Computed values

* monoclinic HfO₂ [P2₁/c, monoclinic], Li-for-Hf substitution, lowest-energy configuration for each charge state: DD-r2SCAN (remark: not checked against measurements) (−/3−) defect level above the top of the valence band 2.09 eV, pressure coefficient of the (-1/-3) charge transition level with respect to the valence band edge 14 meV/GPa, pressure derivative of the (-1/-3) level depth below the conduction-band minimum -7 meV/GPa
* amorphous La2Si2O7, reaction Si-O + H2O → Si-OH + H-O of one molecule with one Si-O bond, at one 1.64 Å bond picked as typical, with the attacked Si bonded to 4 O, and the leaving O to 1 Si and 2 La at angles of 95° and 118° to the bond: r2SCAN on r2SCAN+rVV10 geometries (remark: not checked against measurements; a learned potential made the glass; other bonds change too; the search is unsure in glasses with a metal) relative energy ΔE of the reactant complex (free gas + empty glass = 0) -0.11 eV
* wurtzite AlN with Si on 4.17% of the cation sites and C on 4.17% of the anion sites, σ = 0, single SQS configuration, Al₄₆Si₂C₂N₄₆: HSE06 hybrid DFT (remark: not checked against measurements) cell parameter a 3.105 Å, unit-cell parameter c 4.969 Å
* elementary step NH₃* + Br* ⟶ NH₂* + HBr* on Br-precovered Mo(110) at 3.6 Br per nm², lateral cell area: 1.12 nm²: optB88-vdW//rev-vdW-DF2 (remark: the same calculation in rev-vdW-DF2 missed its lab check on clean surfaces' barriers) reaction barrier referenced to the separately adsorbed reactants 1.83 eV, activation barrier for the back reaction starting from separately adsorbed products 0.28 eV
* adsorbate-free Cu(111), surface Cu atom (bonded to 9 Cu, and to I and Sn of the adsorbate; level with the adsorbate-free surface's top heavy atom; one of 2 alike) beside reacted SnI4 (split into I2Sn (on Cu) and 2 × I (on Cu)), adsorbate coverage of 1.14 per nm²: r2SCAN ΔSCF on r2SCAN+rVV10 geometries (remark: its lab check passed, but had no case like this; other products may be lower) Cu 2p3/2 binding energy (referenced to the Fermi level, calibrated to one measured line) 932.88 eV, copper 2p3/2 core-electron binding energy shift (ΔCEBE) from the same level in the substrate 0.08 eV, initial-state term of ΔEB(Cu 2p3/2) relative to the substrate line 0.01 eV, ΔBE_final(Cu 2p3/2) vs. substrate peak 0.07 eV
* gaseous SnF4(NHMe2), name: (dimethylamine)tetrafluorotin: r2SCAN-D4//ωB97X-D3(BJ) (remark: not checked against measurements) first vertical ionization energy 11.24 eV, AIE (cation is a loosely bound fragment complex) 9.06 eV, VEA 0.31 eV, EA_ad 1.51 eV, vertical detachment energy of the anion 3.13 eV
* alpha-quartz SiO2 [P3221], Mg on Si's site next to interstitial H, charge -1, C1 symmetry: RPBE at r2SCAN's lattice d(H–O) at the defect (72-atom host supercell, 1 k-point) 0.979 Å, hydrogen–oxygen contact distance to the closest acceptor in front of the defect's H (supercell of 72 sites, single-k-point sampling) 2.39 Å
* gaseous BiH, name: bismuth monohydride: ωB97M-V//ωB97X-D3(BJ) Bi 6p contribution to the hole orbital after ionisation without geometry relaxation 99 %, √⟨r²⟩ of the orbital emptied upon vertical ionization 1.7 Å
* c-Si, Er on a lattice site: r2SCAN with HSE06 band edges (remark: not converged with the cell's size; a charge may not be stable; this method missed its lab check on levels) ZPL (h⁺ capture at q = -1) 0.67 eV
* CNH* → CN* + H* on Al/Sc-terminated Al₃Sc(111): optB88-vdW//rev-vdW-DF2 (remark: not checked against measurements; the surface itself rearranges) surface reaction energy ΔE, each adsorbate in its own cell -0.57 eV
* gaseous Ta(NtBu)(NMe2)3⁺, doublet, cation of: (tert-butylimido)tris(dimethylamido)tantalum: ωB97X-D3(BJ) minimum Ta–N distance between central atom and ligand 1.871 Å, maximum centre-to-ligand Ta–N distance 1.975 Å, smallest N–Ta–N bond angle 101 deg, maximum N-Ta-N angle 115 deg
* gaseous SnMe2(OiPr), name: isopropoxodimethyltin: ωB97M-V//ωB97X-D3(BJ) (remark: not checked against measurements) EA_ad 1.98 eV